Calculated properties

| Formula | Symmetry | System | Functional | Remark | Result |
|---|---|---|---|---|---|
| (111) surface of TiN with a full NH overlayer where the next nitrogen layer would lie | - | surface N atom (bonded to 3 Ti, and to B of the adsorbate; 0.1 Å above the adsorbate-free surface's top heavy atom) beside the adsorbed product of the step N-H* + BCl3 → N-BCl2* + HCl, surface coverage 1.08 nm⁻² | r2SCAN+rVV10 | an idealized termination; the product may have lower forms | smallest bond length d(N–Ti) 2.11 angstrom; length of the longest nitrogen–titanium bond 2.12 angstrom; N(surface)-B(adsorbate) bond distance 1.37 angstrom |
| zincite (zinc(II) oxide) | - | N_i, charge 0, spin 1/2, about Cs symmetry, nucleus: N with 1 O at 1.36 Å and 2 Zn at 1.93 to 1.94 Å, part of the defect and with the most spin | r2SCAN on HSE06 geometries | in a test radical the isotropic part was over 25% off the all-electron value | isotropic part of the nitrogen-14 hyperfine tensor 56.3 MHz; ¹⁴N anisotropic hyperfine constant b (A∥ = a + 2b) 38.3 MHz |
| BH3 adsorbed at the bare (100) face of cubic TaN, distorted | - | coverage 0.65 × 10¹⁴ cm⁻², molecular state | r2SCAN+rVV10 | the thin slab distorts; the surface is metastable, as it has a lower form | slab deformation energy 0.30 eV; ΔE_def of the adsorbate 1.60 eV; interaction energy of the deformed adsorbate and surface -4.72 eV; non-local dispersion part of the adsorption energy -0.16 eV; change in zero-point energy upon adsorption 0.14 eV; harmonic wavenumber of the highest-frequency adsorbate mode 2536 1/cm |
| gas-phase ion-pair formation e⁻ + CoCp(CO)(NMe3) → Co(CO)(NMe3)⁺ + Cp⁻ + e⁻ | - | - | r2SCAN-D4//ωB97X-D3(BJ) | not checked against measurements; the double hybrid and the other functionals disagree; a ground state's spin is unsure | 0 K thermochemical limit for the reaction 7.04 eV |
| a-InGaO (In:Ga = 1:2) | - | Ga atom (bonded to 5 O at 1.85 to 2.11 Å) (the lower in coupling of 2 such), pristine structure from quench run 3 | r²SCAN | such values missed their lab check; a learned potential made the glass | gallium-71 quadrupolar coupling C_Q -14.7 MHz; EFG tensor asymmetry 0.55 |
| zinc-blende ZnSe | F-43m | B on Se's site, charge -1, 2 unpaired electrons, no free-carrier scattering, 1e20 defects/cm³ | HSE06 (partly with r2SCAN force constants) + T-matrix and Boltzmann transport | the same calculation in r2SCAN missed its lab check on dopants that give free carriers; the defect's scattering is probably a little low; leaves out scattering by the defect's spin or reorientation; from a small supercell, whose images affect the defect strongly | relative reduction in κph (300 K) 23 %; defect-induced thermal resistivity at 300 K 17 m K/kW |
| a-InZnO (In:Zn = 1:3) | - | 16 O atoms (those within 4 Å of the defect) at an O vacancy holding two H (charge 0; as two H on metals; the missing O was bonded to 3 In and 1 Zn; nearest metals In at 1.7 Å, Zn at 2.3 Å, In at 2.4 Å, In at 2.7 Å and In at 3.6 Å) | r²SCAN | not checked against measurements; a learned potential made the glass | mean O 1s ΔBE (initial state, same atoms, defective minus defect-free) -0.07 eV |
| VSi2 (vanadium disilicide) | P6_222, no. 180 | He_i, helium pressure of 1 bar, provided no compound is formed | r2SCAN+rVV10 on rescaled r2SCAN geometries | not checked against measurements | log10 of the helium solubility (atoms per host atom) at 100 °C -77.9; log10 of the helium solubility (atoms per host atom) at 400 °C -45.9; log10 of the helium solubility (atoms per host atom) at 800 °C -31.1 |
| fluorinated monoclinic HfO2(-111), with 18.3 F per nm² | - | C atom (bonded to 3 H and N; C-N 1.45 Å; one of 9 alike) of intact adsorbed Ta(NMe2)5, coverage 0.76 per nm² | HSE06 ΔSCF on r2SCAN+rVV10 geometries | its lab check passed, but had no case like this; the surface is metastable, as it has a lower form; a bond of the surface opens | C 1s core ionization energy (relative to the vacuum level of the surface with no adsorbate, calibrated using one experimental peak) 293.65 eV |
| V_Ga near the interface of pseudomorphic Al0.5Ga0.5N on GaN(0001) | - | 1.0 Å into the Al0.5Ga0.5N from interface 2, the N-face (000-1) of GaN against Al0.5Ga0.5N, site bonded to 4 N | TASK | one site in one model; the same calculation in HSE06 missed its lab check | ε(0/-1) − E_VBM, GaN 0.72 eV; ε(-1/-2) − E_VBM, GaN 1.22 eV; ε(-2/-3) − E_VBM, GaN 1.55 eV |
| gaseous ZnMe2(NCMe) | - | name: (acetonitrile)dimethylzinc | G0W0@ωB97X-D3(BJ)//ωB97X-D3(BJ) | not checked against measurements | ionisation energy of occupied level 2, counted from the highest, degenerate levels grouped 10.1 eV; ionisation energy of occupied level 3, counted from the highest, degenerate levels grouped 12.5 eV; ionisation energy of occupied level 4, counted from the highest, degenerate levels grouped 12.8 eV; ionisation energy of occupied level 5, counted from the highest, degenerate levels grouped 13.1 eV; ionisation energy of occupied level 6, counted from the highest, degenerate levels grouped 13.2 eV; ionisation energy of occupied level 7, counted from the highest, degenerate levels grouped 14.4 eV |
| F-saturated 4H-SiC(0001), where each top Si atom holds one F | - | etch step (*C)3SiF + F(g) → (*C)2SiF2 + *C• (F• breaking the Si-C back bond, from the Si side), in-plane supercell area: 0.98 nm2 | rev-vdW-DF2//r2SCAN+rVV10 | not checked against measurements; on the hexagonally stacked one of this polytype's two terraces | adsorption energy before reaction (negative if bound) -0.12 eV; reaction energy ΔEr from the isolated reactants to the product -1.54 eV |
| amorphous InGaZnO4 of low density (5.24 g/cm³) | - | O atom (bonded to 2 Ga and 1 Zn; 3.98 Å from the defect) at an O vacancy (charge +2; the missing O was bonded to 1 In and 2 Ga; nearest metals Ga at 2.0 Å, In at 2.6 Å, Zn at 2.8 Å, Ga at 2.8 Å and Ga at 3.2 Å) | r²SCAN | such values missed their lab check; a learned potential made the glass; includes a lasting rearrangement of the glass; the sign means little, as η is near 1 | ¹⁷O quadrupole coupling constant (C_Q) 5.26 MHz; EFG tensor asymmetry 0.95 |
| ZrO2(-111) (monoclinic, hydroxylated, bridging OH at 4.5 nm⁻²) | - | Ti atom (in Cl3Ti; bonded to 3 Cl, and to 2 O of the surface) of the adsorbed product of the step O-H* + TiCl4 → O-TiCl3* + HCl, surface coverage 0.75 nm⁻² | PBEsol ΔSCF on r2SCAN+rVV10 geometries | its lab check passed, but had no case like this; its calibration, in a metal, may not carry over; the product may have lower forms; less sure, as electrons probably drifted into a level that the hole pulls down; less sure for a transition metal in a compound | Ti 2p3/2 core ionization energy (relative to the vacuum level of the surface with no adsorbate, calibrated using one experimental peak) 461.74 eV |
| HfC (hafnium monocarbide) | Fm-3m, no. 225 | Cl_i, another low-energy configuration, substitutional Cl on the C sublattice with the ejected C left off-lattice, Cl with 6 Hf and 6 C neighbors and 0.04 Å from the closest C site of the perfect crystal | r²SCAN | not checked against measurements | E − E_ref (no ZPE, ref. = most stable site in r2SCAN, with Cl adjacent to 6 Hf + 2 C and host C moved off-lattice) 0.12 eV |
| added silver atom in amorphous SiO2 of normal density made by bond switching | - | EF halfway between the valence and conduction band edges | PBEsol on r2SCAN geometries | not checked against measurements; the glass is a bond-switching model | lowest-energy charge state 1 e |
| near-interface Ga dangling bond backed by three N, SiO2 on the polar faces of GaN | - | 0.7 Å into the GaN from interface 1, the Ga face, (0001), of GaN against SiO2, total charge 0, reaction: among the atoms of Ga-H + H2O, a step that breaks Ga-H and O-H and forms Ga-O, Ga-H and H-H | RPBE | one path at one site in one model; a more direct path may be much lower; not checked against measurements | activation barrier in the forward direction 0.96 eV; ETS − EFS 0.05 eV |
| amorphous multicomponent oxide with In, Ga and Zn cations in a mole ratio of 1:1:2 | - | O atom (of those within 4 Å) whose 1s level changes most at an O vacancy (charge +2) | LAK with a full core hole on r2SCAN geometries | such values missed their lab check; a learned potential made the glass; some sites aren't minima in HSE06; most sites include a lasting rearrangement of the glass | E_onset(defect) − E_onset(defect-free) for the O K edge of the same atom, averaged over 35 sites -0.26 eV; defect-induced shift of the O K-edge XAS onset for the same atom (lowest of 35 sites) -1.41 eV; ΔE_onset (O K-edge XAS, same atom with defect minus without, max over 35 sites) 0.98 eV; variability (1 SD) of the O K-edge absorption threshold shift across 35 sites 0.45 eV; O K-edge XAS onset shift vs. the same atom without the defect (mean of the 3 sites with 1 Ga and 2 Zn nearest neighbors) -0.74 eV; O K-edge XAS onset shift vs. the same atom without the defect (mean of the 5 sites with 1 Ga and 3 Zn nearest neighbors) 0.13 eV |
| thermal atomic layer deposition of iridium on the Ir(100) surface from Ir(EtCp)(chd) followed by NH3 | - | doses: 10 Pa for 2 s then 100 Pa for 10 s, with 5 s purges, chd: 1,3-cyclohexadiene | a mean-field microkinetic model on rev-vdW-DF2 (worse than guessing on published processes) | this model missed its lab check; the model has no sink for the precursor's carbon, so any that stays limits growth; rests on which adsorbates are assumed to crowd each other; the precursor may go on decomposing, so the real window may end far lower; the film may be impure; near this end, the cycles swing, perhaps falsely, and their mean is taken | minimum ALD-window substrate temperature (50–400 °C scanned) 375 °C |
| diamond (111) capped by a monolayer of H, one on each top C | - | N atom (in C6H18HfN3; bonded to 2 C and Hf; one of 3 alike) of the adsorbed product of the step C-H* + Hf(NMe2)4 → C-Hf(NMe2)3* + HNMe2, surface coverage 1.14 nm⁻² | r2SCAN+rVV10 | the product may have lower forms | length of the N–C bond 1.45 angstrom; length of the N–Hf bond 2.03 angstrom; height h above the top non-H atom of the adsorbate-free slab 3.4 angstrom |
| a-GaZnO (Ga:Zn = 1:2) | - | Zn atom (bonded to 4 O; 3.26 Å from the defect) at an O vacancy (charge 0; the missing O was bonded to 4 Zn; nearest metals Zn at 1.7 Å, Zn at 1.8 Å, Zn at 2.0 Å, Zn at 3.1 Å and Zn at 3.3 Å) | HSE06 on r2SCAN geometries | such values missed their lab check; a learned potential made the glass | C_Q (e²qQ/h) of ⁶⁷Zn -10.7 MHz |
| reaction Al(CH3)2Cl* → Al(CH3)Cl* + CH3* on Al-terminated RuAl(100) precovered with 2.5 (EtCp) per nm² | - | periodic surface cell of 1.61 square nanometres | harmonic transition-state theory on r2SCAN+rVV10//rev-vdW-DF2 | the same calculation in rev-vdW-DF2 missed its lab check on clean surfaces' barriers; the barrier may be too high, as the path starts above the reactants' lowest state; the saddle has no imaginary mode on a rigid slab; the layer rearranges into a higher form than its reference, and a lower one may exist; the search may have missed a lower arrangement of the layer; may be too fast, as any rise to the separated fragments isn't counted | log10 of the forward rate coefficient in s⁻¹ at 200 °C -1.4; log10 of the forward rate coefficient in s⁻¹ at 300 °C 1.1; log10 of the forward rate coefficient in s⁻¹ at 400 °C 2.8; log10 of the reactive uptake coefficient at 300 °C, excluding site blocking by the layer -9.2 |
| rutile SnO2 | P42/mnm | S on O's site, charge +1, spin 1/2, about C2v symmetry, nucleus: O with 3 Sn at 2.07 to 2.08 Å, 2.9 Å from the atom with the most spin, mean of 4 alike | DD-PBE0 on HSE06 geometries | this charge is never the stable one | ¹⁷O isotropic hyperfine coupling constant -3.09 MHz; uniaxial hyperfine constant b of the oxygen-17 nucleus (A∥ = a + 2b) -4.20 MHz; ¹⁷O CQ 6.22 MHz; ∫(ρ↑ − ρ↓) dV over the atom's Voronoi cell 0.022 electrons |
| cyclo[CCH2CHCHCCHCHCH]_ads → cyclo[CCHCHCHCCHCHCH]_ads + H_ads at the rhodium (100) surface | - | - | RPBE//rev-vdW-DF2 | - | Ea from the adsorbed reactant 0.60 eV |
| Si–N scission reaction between F⁻ and a water-solvated silicon nitride cluster (Si(NH2)2(OH)-NHSiH3) | - | extra explicit waters: 4, etchant: 1 M, mechanism: associative | ωB97M-V/SMD//B3LYP-D4 | this method missed its lab check; ωB97M-V's Si-N barriers are far below those from measured etch rates | ΔG‡ component at 25 °C from the electronic energy in vacuum -50.2 kJ mol⁻¹; continuum solvation component of the Gibbs free energy barrier at 25 °C 46.3 kJ mol⁻¹; ΔZPE‡ at 25 °C 7.4 kJ mol⁻¹; thermal enthalpy contribution to the Gibbs free energy of activation at 25 °C -6.8 kJ mol⁻¹; entropy correction (-TΔS) to the Gibbs activation energy at 25 °C 68.1 kJ mol⁻¹ |
| indium interstitial close to the amorphous HfO2/amorphous In3GaZn2O8 interface | - | 1.0 Å into the amorphous HfO2 from interface 1, bonded to 4 O at charge +3, bonded to 1 In + 3 O at charge +1 | HSE06 | one site in one model; includes a wider rearrangement of the stack; not converged with the cell's size; this method missed its lab check | U_eff (q = +2) -0.81 eV |
| (10-10) facet of LaCl3 | - | reaction La(dmae)2* + Cl* + Hdmae(g) → La(dmae)3* + HCl(g) (dmae = 2-dimethylaminoethoxide) at a top La atom (originally bonded to 8 Cl), in-plane supercell area: 1.96 nm2 | rev-vdW-DF2//r2SCAN+rVV10 | not checked against measurements | reaction energy ΔE for taking up the ligand 0.47 eV |
| GeO2 in non-crystalline form | - | one He atom, lowest-energy interstitial site of one cell, centre 3.1 Å from the nearest pristine host atom, shortest contact with the host He···O 3.09 Å, static configuration | r2SCAN+rVV10 | a learned potential made the glass | rigid-host harmonic ω_max of the guest 90 1/cm; 2nd highest harmonic frequency of the guest (host atoms fixed) 60 1/cm |
| polar orthorhombic (Pca21) HfO2 with Mg on 3.12% of the cation sites, compensating vacancies on 1.56% of the O sites and uncompensated vacancies on 1.56% of the O sites | - | stress-free, one quasi-random Hf31MgO62 cell, uniform polarization reversal with oxygen crossing the cation planes, through Pbcm | r2SCAN+rVV10 | - | mean anion displacement relative to the cations 0.703 angstrom; effective charge of an anion over its travel -2.02 e |
| a Si vacancy near the interface of SiO2 on Si(111) | - | 4.7 Å into the Si from interface 2, at a site bonded to 4 Si | HSE06 | one site in one model; one charge is only metastable; a nearby site is lower; a lower state of another sort isn't counted; includes a wider rearrangement of the stack; its rebonding leaves an atom further out short of a bond; not converged with the cell's size; this method missed its lab check | energy of the +2/+1 charge transition level above the valence-band maximum of silicon -0.21 eV; thermodynamic transition level (+2/+1), energy below the conduction band minimum of Si 1.34 eV; ε(+2/+1) − E_VBM, a-SiO2 3.43 eV; EC − Et (+2/+1, a-SiO2) 4.04 eV |
| wurtzite gallium(III) nitride | - | (S_N + H_i) complex, overall spin moment 1 μB when the defect charge is +1, 0 μB when it is 0, metastable arrangement when it is +1 | DD-r2SCAN + one-dimensional multiphonon theory with HSE06 coupling | one charge is never the lowest (negative U); the pair isn't bound at some charges; such values missed their lab check badly, and real capture can be far faster | direct NMP hole capture cross section, 300 K, charge state 0 1.2e-17 cm² |
| amorphous Ga2O3 containing an H_i defect | - | realization no. 3 of the 180-atom cell | DD-PBE0 + transition-state theory with r2SCAN prefactors | a learned potential made the glass; the activation energy is too high, to judge by measurements | activation energy Ea for diffusion of the defect with charge +1 between 100 and 400 °C 0.95 eV; log10 of the diffusion pre-exponential factor D0 in cm²/s, charge state +1, 100 to 400 °C -2.3 |